Computed values

Compound  Symmetry  System  Functional  Remark  Result  observed
WSe2, doped with 10^17.1 cm⁻³ Nb, grown at 600 °C with anion share 0.3  -  -  VASP (PBEsol)  -  log₁₀(p/cm⁻³) 17.02; log₁₀(solubility/cm⁻³) 20.91; supersaturation expressed as a chemical potential difference -1.19 eV  -
tetragonal ErBe2Si2  #139  -  r2SCAN meta-GGA  -  average volume per atom 14.4 Å^3/atom  -
cubic LaMo3B3  #223  -  r2SCAN meta-GGA  -  average volume per atom 15.7 Å^3/atom  -
rocksalt GdN  -  -  r2SCAN meta-GGA  -  mass per unit volume 9.24 g/cm^3; decomposition energy (negative if stable) -497 meV per atom; cohesive energy of the solid 6.18 eV atom⁻¹; density of states at the Fermi energy 0.03 per eV per atom  density 9.105 g/cm³ (NaCl type)
rhombohedral Na2MgZnH6  #148  -  r2SCAN meta-GGA  -  net magnetization 0.00 Bohr magnetons per atom  -
monoclinic HfZr2  #8  -  r2SCAN meta-GGA  -  heat of formation -0.02 eV atom⁻¹  -
orthorhombic Nb3Ru2CuSn3  #44  (1 2 1) surface  r2SCAN meta-GGA  may be polar  surface energy σ 1.88 J/m^2  -
Ni6InSb  P4/mmm  interstitial H  r2SCAN meta-GGA  -  H–host binding energy for a single guest atom 0.63 eV; relaxation volume Ω_rel of an interstitial hydrogen atom 0.9 Å³; net cell magnetic moment change ΔM for one added H atom -1.88 μ_B  -